Calculations on tetragonal nickel palladium silicide (NiPdSi2) (space group P4mm, No. 99) with DFT-LDA yield a frequency of the lowest Γ-point optical mode (negative values denote imaginary frequencies) of 154.5 cm⁻¹.

Calculations on orthorhombic Sn5C4O (space group Immm, No. 71) with GGA-PBEsol yield a frequency of the lowest Γ-point optical mode (negative values denote imaginary frequencies) of -102.3 cm⁻¹.

With rVV10, we obtain for monoclinic C12H8AgN5O3 (space group C2, No. 5) (at 2 GPa) a frequency of the lowest Γ-point optical mode (negative values denote imaginary frequencies) of 20.80 cm⁻¹.

Calculations on trigonal scandium gallium silicide (ScGaSi2) (space group P-3m1, No. 164) with GGA-PBEsol yield a frequency of the lowest Γ-point optical mode (negative values denote imaginary frequencies) of 84.34 cm⁻¹.

With r²SCAN, we obtain for cubic intermetallic VFe2Al (space group Fm-3m, No. 225) a frequency of the lowest Γ-point optical mode (negative values denote imaginary frequencies) of 256.6 cm⁻¹.

Calculations on orthorhombic intermetallic Pt5Ag3 (space group Amm2, No. 38) with PET-OMat-S (machine-learned potential) yield a frequency of the lowest Γ-point optical mode (negative values denote imaginary frequencies) of 70.45 cm⁻¹.

Calculations on tetragonal intermetallic CrFe5Ga2 (space group I4/mmm, No. 139) with r²SCAN (remark: doubtful: it relaxed to a cell whose proportions differ from the given one's by over 8%) yield a frequency of the lowest Γ-point optical mode (negative values denote imaginary frequencies) of 116.4 cm⁻¹.

With MACE-MPA-0 (machine-learned potential), we obtain for Ta2Os (space group P-3m1) a frequency of the lowest Γ-point optical mode (negative values denote imaginary frequencies) of 108.4 cm⁻¹.

Calculations on monoclinic intermetallic Sr2Ir (space group C2/m, No. 12) with HSE yield a frequency of the lowest Γ-point optical mode (negative values denote imaginary frequencies) of 43.13 cm⁻¹.

With PET-MAD-S 1.6 (machine-learned potential), we obtain for In7GaP5Sb3 (space group R3m) a frequency of the lowest Γ-point optical mode (negative values denote imaginary frequencies) of 22.72 cm⁻¹.

With CHGNet 0.3.0+D3(BJ) (machine-learned potential), we obtain for urea (CH4N2O) (at 4 GPa) a frequency of the lowest Γ-point optical mode (negative values denote imaginary frequencies) of -90.69 cm⁻¹.

Calculations on cubic ordered Zr0.75Ti0.25Se2 (space group P-43m, No. 215) with MACE-MPA-0 (machine-learned potential) yield a frequency of the lowest Γ-point optical mode (negative values denote imaginary frequencies) of 47.95 cm⁻¹.

With GGA-PBEsol, we obtain for a 2D sheet of titanium sulfide (TiS2) a frequency of the lowest Γ-point optical mode (negative values denote imaginary frequencies) of 174.0 cm⁻¹.

With r²SCAN, we obtain for monoclinic Tl4HClBr2 (space group P2/m, No. 10) a frequency of the lowest Γ-point optical mode (negative values denote imaginary frequencies) of -144.4 cm⁻¹.

With r²SCAN, we obtain for tetragonal vanadium palladium arsenide (VPd5As) (space group P4/mmm, No. 123) a frequency of the lowest Γ-point optical mode (negative values denote imaginary frequencies) of 91.53 cm⁻¹.

Calculations on tetragonal Np (space group P4/nmm, No. 129) (biaxially strained by +1.2% in the (001) plane) with SOGGA11 yield a frequency of the lowest Γ-point optical mode (negative values denote imaginary frequencies) of 75.54 cm⁻¹.

Calculations on orthorhombic potassium cadmium silicide (K2CdSi) (space group Cmcm, No. 63) with GGA-PBEsol yield a frequency of the lowest Γ-point optical mode (negative values denote imaginary frequencies) of 55.55 cm⁻¹.

With SOGGA, we obtain for a 2D sheet of GeSeTe a frequency of the lowest Γ-point optical mode (negative values denote imaginary frequencies) of 78.05 cm⁻¹.

Calculations on hexagonal intermetallic YAgPb (space group P6_3/mmc, No. 194) with HSE12s+SOC yield a frequency of the lowest Γ-point optical mode (negative values denote imaginary frequencies) of -80.17 cm⁻¹.

With HSE06+D3(BJ), we obtain for monoclinic C2H6Cd (space group P2_1/c, No. 14) a frequency of the lowest Γ-point optical mode (negative values denote imaginary frequencies) of 21.31 cm⁻¹.

Calculations on tetragonal lanthanum nickel palladium silicide (La2Ni4PdSi3) (space group P-4m2, No. 115) with SevenNet-l3i5 (machine-learned potential) yield a frequency of the lowest Γ-point optical mode (negative values denote imaginary frequencies) of 36.68 cm⁻¹.

Calculations on rhombohedral GaAl3P3Bi (space group R3m, No. 160) with DFT-LDA yield a frequency of the lowest Γ-point optical mode (negative values denote imaginary frequencies) of 76.33 cm⁻¹.

Calculations on In4NPSb2 (space group R3m) with PET-MAD-S 1.6 (machine-learned potential) yield a frequency of the lowest Γ-point optical mode (negative values denote imaginary frequencies) of 25.13 cm⁻¹.

With r2SCAN+rVV10, we obtain for monoclinic niobium manganese telluride (NbMn2Te6) (space group C2/m, No. 12) (remark: doubtful: it relaxed to a cell whose proportions differ from the given one's by over 8%) a frequency of the lowest Γ-point optical mode (negative values denote imaginary frequencies) of 44.25 cm⁻¹.